DFT results

HSE06+D3 gives HfZrS3Se (#6) (uniaxial strain ∥ [001]: -1%) a computed lowest direct bandgap of 1.727 eV, a total energy per atom referenced to zero strain of 1.003 meV per atom and a uniaxial stress (tension positive) of -1.290 GPa.
HSE06 gives Ga4BAs5 (R3m) a computed lowest direct bandgap of 0.629 eV.
HSE06 gives rhombohedral potassium niobate (#160) a computed lowest direct bandgap of 4.642 eV.
HSE06+D3(BJ) gives LiHgBr3 (C2/m) (+1% biaxial strain in the (001) plane, other dimensions held) a computed lowest direct bandgap of 3.031 eV, a total energy per atom referenced to zero strain of 0.643 meV per atom and an average in-plane normal stress (+ tensile, − compressive) of 0.359 GPa.
BLYP gives GaAlPSb (Pmm2) a computed lowest direct bandgap of 0.240 eV.
HSE06 predicts that B3N2P (I-4m2) (at 3 GPa) has a computed lowest direct bandgap of 2.698 eV.
HSEsol predicts that K2SbBr5 (#5) has a computed lowest direct bandgap of 2.490 eV.
LDA gives Ga4P3As (P-43m) a computed lowest direct bandgap of 1.130 eV.
DD-RSH-CAM gives Rb2H2Te (#15) (ε_biax = +0.8% in the (100) plane) a computed lowest direct bandgap of 5.112 eV.
DD-RSH-CAM gives LiHfPtTl (#216) a computed lowest direct bandgap of 1.944 eV.
WC gives MgGa2GeN4 (#121) a computed lowest direct bandgap of 2.001 eV.
vdW-DF3-opt1 predicts that Sr2ScAuO6 (Fm-3m) (on the lattice of Ba2ScAuO6) has a computed lowest direct bandgap of 1.354 eV.